Computed values

adsorbate-free Ru(0001), surface Ru atom (bonded to H and 9 Ru; level with the adsorbate-free surface's top heavy atom; one of 4 alike) beside reacted H2 (split into 2 × H (on Ru)), surface coverage 0.99 nm⁻² / r2SCAN on r2SCAN+rVV10 geometries (remark: other products may be lower) / Q_Bader of Ru (ground state): 0.02 e / Bader charge on Ru in the core-hole state, including the charge of the hole: -0.26 e
gas-phase dissociative ionization e⁻ + SiH(NsBu2) → SiH + NsBu2⁺ (rearranged) + 2 e⁻ / r2SCAN-D4//ωB97X-D3(BJ) (remark: not checked against measurements) / thermochemical threshold at 0 K: 8.38 eV
amorphous In-Zn mixed oxide with a molar In-to-Zn ratio of 5:1, O atom (bonded to 3 In; 3.23 Å from the defect) at an O vacancy (charge +2; the missing O was bonded to 3 In; nearest metals In at 2.0 Å, In at 2.3 Å, In at 2.7 Å, In at 3.2 Å and In at 3.3 Å) / HSE06 on r2SCAN geometries (remark: such values missed their lab check; a learned potential made the glass) / nuclear quadrupole coupling constant C_Q of ¹⁷O: 6.00 MHz
amorphous In-Zn mixed oxide with a molar In-to-Zn ratio of 1:1, Zn atom (bonded to 4 O; 3.05 Å from the defect) at interstitial H (charge -1; as a hydroxyl; nearest metals Zn at 2.3 Å, In at 2.5 Å, In at 2.6 Å, In at 2.8 Å and In at 2.8 Å) / r2SCAN meta-GGA (remark: such values missed their lab check; a learned potential made the glass; metals trap two of the electrons, and in HSE06 such forms are almost never as stable as charge +1; includes a lasting rearrangement of the glass; the sign means little, as η is near 1) / C_Q (e²qQ/h) of ⁶⁷Zn: 12.3 MHz / asymmetry parameter of the nuclear quadrupole interaction: 0.98
dissociative electron attachment to gas-phase WF(NH2) yielding F⁻ and W(NH2) / B2GP-PLYP-D3(BJ)//ωB97X-D3(BJ) (remark: not checked against measurements; a ground state's spin is unsure) / thermochemical threshold at 0 K: 2.78 eV
Sn-doped InGaZnO4 (R3m, 11.1% of Ga sites substituted, 1.4×10²¹ cm⁻³), Ga and Zn ordered into separate layers, periodic impurities in the neutral charge state, lattice vectors from r2SCAN before doping, SOC off / TASK on r2SCAN geometries (remark: not checked against measurements) / ratio of free-electron concentration to dopant concentration: 1
interstitial O at the asymmetric 52.2° grain boundary (3 -4 0)/(2 -11 10) (Σ75) in bcc Mo, site ranked 119 of 142 from the most stable by a learned potential, 0.67 solute atoms per nm² / r2SCAN meta-GGA / smallest distance between an oxygen atom and any molybdenum atom: 1.99 Å / net Bader charge of the O solute atom: -1.25 e / Voronoi volume of the oxygen solute atom: 11.2 Å3
a-In–Ga–Zn–O with cation ratio In:Ga:Zn = 5:1:3, O atom (neighbours Zn at 1.93 Å (which has 3 O), In at 2.07 Å (4 O), In at 2.10 Å (6 O); 2.83 Å from the defect) at an O vacancy holding one H (charge -1; as H on metal; the missing O was bonded to 3 In and 1 Zn; nearest metals In at 1.9 Å, Zn at 2.3 Å, In at 2.3 Å, In at 2.5 Å and In at 3.7 Å) / LAK ΔSCF on r2SCAN geometries (remark: not checked against measurements; a learned potential made the glass; it may ionize in a larger cell; metals trap two of the electrons, and in HSE06 such forms are almost never as stable as charge +1; without the cell's charged background, about 0.2 eV higher per unit of positive charge) / E_B(O 1s) − ⟨E_B(O 1s, defect-free film)⟩: -0.78 eV
ZnO (space group P63mc) doped with 1.2×10²¹ cm⁻³ La (2.78% of the Zn sublattice), periodically repeated neutral dopants, lattice constants fixed at the undoped r2SCAN values, no SOC / TASK on r2SCAN geometries (remark: the same calculation in HSE06 missed its lab check) / Fermi level with the valence band maximum set to zero: 3.191 eV / doping-induced increase in optical bandgap: 1.264 eV / electron effective mass from the plasma frequency: 0.463 m₀ / unscreened plasma frequency: 1.87 eV
a-In–Ga–Zn–O with cation ratio In:Ga:Zn = 2:1:2, O atom (bonded to 2 In and 2 Zn; 2.83 Å from the defect) at an O vacancy holding two H (charge 0; as two H on metals; the missing O was bonded to 1 In, 1 Ga and 2 Zn; nearest metals Zn at 2.0 Å, Zn at 2.0 Å, Ga at 2.5 Å, In at 2.8 Å and Zn at 3.1 Å) / HSE06 on r2SCAN geometries (remark: such values missed their lab check; a learned potential made the glass; includes a lasting rearrangement of the glass) / nuclear quadrupole coupling constant C_Q of ¹⁷O: -2.63 MHz
β-Si3N4(0001) surface with 6.0 NH2 and 6.0 NH groups per nm², F atom (in F4H2MoN; bonded to Mo) of the adsorbed product of the step N-MoF5* + NH3 → N-MoF4(NH2)* + HF (earlier: MoF6 binds at N-H and loses F as HF), surface coverage 0.67 nm⁻² / r2SCAN ΔSCF on r2SCAN+rVV10 geometries (remark: not checked against measurements; the product may have lower forms) / F 1s binding-energy shift excluding final-state relaxation, relative to F bound to Mo in gaseous MoF6: -5.09 eV
the gas-phase dissociative ionization e⁻ + GeH(OH)2 → GeH(OH) + OH⁺ + 2 e⁻ / CCSD(T)//ωB97X-D3(BJ) (remark: not checked against measurements) / thermochemical threshold at 0 K: 15.67 eV
gas-phase dissociative ionization e⁻ + GaMe2(OMe) → GaMe2⁺ + OCH3 + 2 e⁻ / r2SCAN-D4//ωB97X-D3(BJ) (remark: not checked against measurements) / thermochemical threshold at 0 K: 9.86 eV
magnesium-doped tetragonal ZrO2 (space group P42/nmc) with Mg on 3.12% of its cation sites and compensating vacancies on 1.56% of its O sites, Zr31MgO63 SQS supercell, one configuration, matched to the polar phase's (111) plane at 0% biaxial strain, own lowest-energy orientation / DFT (PBEsol) (remark: the same calculation in r2SCAN+rVV10 missed its lab check) / total energy difference with respect to the Pca2_1 ferroelectric film: 16.0 meV per formula unit
Hf(NEtMe)4 adsorbed on bare InP(110), not dissociated, surface concentration 0.68E14 cm-2 / ωB97M-V//r2SCAN+rVV10 (remark: the same calculation in r2SCAN+rVV10 missed its lab check) / adsorption energy (negative if bound): -2.38 eV
diamond cubic Si (Fd-3m), interstitial N, in its lowest form at each charge / r2SCAN meta-GGA / (+1/0) donor level above the valence band: 0.22 eV / pressure dependence of the (+1/0) level above E_V, d(E_T − E_V)/dP: -11 meV/GPa / rate of change with pressure of E_C − E_T for the (+1/0) level: -7 meV/GPa; vs experimental value: Si (Fd-3m): defect level below the conduction band = 0.142 eV (for N, donor, implanted at 625 C, possibly interstitial N)
gaseous MoO2I2, 10 Pa in N2 carrier gas at 100 Pa / unimolecular rate theory on r2SCAN-D4//PBE0-D3(BJ) (remark: the same calculation in ωB97M-V missed its lab check on main-group rates) / log10 of the upper-bound overall first-order rate of one-step unimolecular decomposition in s⁻¹ at 100 °C: -24.7 / log10 of the upper-bound overall first-order rate of one-step unimolecular decomposition in s⁻¹ at 200 °C: -16.6 / log10 of the upper-bound overall first-order rate of one-step unimolecular decomposition in s⁻¹ at 300 °C: -11.4 / log10 of the upper-bound overall first-order rate of one-step unimolecular decomposition in s⁻¹ at 400 °C: -7.8 / lower bound on the temperature at which the total one-step unimolecular decomposition rate reaches 0.01 s⁻¹: 685 °C
rhenium-doped 2H-MoSe2 (P63/mmc) at a doping concentration of 2.0×10²¹ cm⁻³ (12.5% of Mo sites), bulk layered crystal, periodic array of neutral dopants, at the undoped r2SCAN+rVV10 lattice, site symmetry -6m2 / r2SCAN+rVV10 (remark: not checked against measurements) / mean nearest-neighbour distance of rhenium: 2.510 Å / Re off-center displacement: 0.00 Å / mean nearest-neighbour distance at the substitution site in the pristine host: 2.530 Å
amorphous InGaZnO4, Zn atom (bonded to 4 O; 3.92 Å from the defect) at an O vacancy holding one H (charge +1; as H on metal; the missing O was bonded to 1 In, 1 Ga and 2 Zn; nearest metals Ga at 2.0 Å, Zn at 2.2 Å, Zn at 2.4 Å, In at 3.0 Å and Ga at 3.1 Å) / HSE06 on r2SCAN geometries (remark: such values missed their lab check; a learned potential made the glass) / C_Q (e²qQ/h) of ⁶⁷Zn: 28.4 MHz
monoclinic Ga2O3, oxygen divacancy (V_O–V_O), O sites: CN = 3 to Ga, d_avg = 1.91 Å, and CN = 3 to Ga, d_avg = 1.87 Å, M = 0 μB (q = +2), 1 μB (q = +1) / r2SCAN meta-GGA (remark: one charge is never the lowest (negative U)) / ΔQ in the one-dimensional configuration coordinate diagram (+2/+1): 5.29 amu^½ Å / max. atomic displacement, +2/+1: 0.56 Å
amorphous SiO2 surface with Si-CH3 species at an areal density of 4.1 nm⁻², Co atom (in a molecule with no bond to the surface; bonded to 5 C and Co; one of 2 alike) of intact adsorbed dicobalt hexacarbonyl tert-butylacetylene, surface coverage 0.69 nm⁻² / HSE06 ΔSCF on r2SCAN+rVV10 geometries (remark: not checked against measurements; one small patch, and a learned potential made the glass; less sure for a transition metal in a compound) / core-level Co 2p3/2 binding-energy shift (relative to Co bonded to 5 C and Co in gaseous CCTBA): -0.91 eV
gas-phase reaction Ru(tBu-amd)2(CO)2 → Ru(tBu-amd)2(CO) + CO, tBu-amd: N,N'-di-tert-butylacetamidinato / ωB97M-V//PBE0-D3(BJ) (remark: this method missed its lab check) / BDE at 298 K: 166.6 kJ mol⁻¹ / free energy change ΔG for the reaction at 298 K, 1 bar: 113 kJ mol⁻¹ / free energy change ΔG for the reaction at 500 K, 1 bar: 77 kJ mol⁻¹ / free energy change ΔG for the reaction at 700 K, 1 bar: 42 kJ mol⁻¹
amorphous Ga-Zn mixed oxide with a molar Ga-to-Zn ratio of 1:2, O atom (bonded to 1 Ga and 3 Zn; 2.84 Å from the defect) at an O vacancy holding one H (charge -1; as H on metal; the missing O was bonded to 2 Ga and 1 Zn; nearest metals Ga at 1.6 Å, Ga at 1.7 Å, Zn at 2.1 Å, Zn at 2.6 Å and Zn at 3.5 Å) / r2SCAN meta-GGA (remark: such values missed their lab check; a learned potential made the glass; metals trap two of the electrons, and in HSE06 such forms are almost never as stable as charge +1) / nuclear quadrupole coupling constant C_Q of ¹⁷O: 1.77 MHz / asymmetry parameter of the nuclear quadrupole interaction: 0.66
OH⁻-induced splitting of Si(OH)3-SnH3 (SiGeSn model cluster) at its Si–Sn bond under aqueous conditions, 3 extra explicit H2O, [etchant] = 1 M, associative pathway / PBE0-D3(BJ)/SMD//B3LYP-D4 (remark: this method missed its lab check; the change with temperature is unreliable) / log10 of the reaction rate per bond in 1/s from the Eyring equation at 80 °C with 1 M etchant: 4.3